First-principles data

According to PET-OMAD-S (machine-learned potential), CdZnS2 in P3m1 has a heat of formation of -0.70 eV/atom. At the PET-OMat-S (machine-learned potential) level, the hafnium titanium germanide HfTiGe in #160 shows a heat of formation of -0.14 eV/atom. According to SevenNet-0 (machine-learned potential), the W-Ag compound W3Ag in #65 has a heat of formation of 0.36 eV/atom. According to r²SCAN, the hafnium titanium zirconium nitride Hf2TiZrN4 in #119 has a heat of formation of -1.89 eV/atom. At the MACE-MPA-0 (machine-learned potential) level, the lanthanum magnesium germanide LaMg2Ge2 in #164 shows a heat of formation of -0.51 eV/atom. According to PBEsol, the Ti-Cu-Al compound Ti2CuAl in #123 has a heat of formation of -0.26 eV/atom. At the r2SCAN+D3(BJ) level, the copper silver aluminum sulfide CuAgAl2S4 in #82 (remark: doubtful: it includes the strain energy of another functional's geometry) shows a heat of formation of -0.97 eV/atom. At the PBEsol level, half-Heusler HfPtGe shows a heat of formation of -1.00 eV/atom.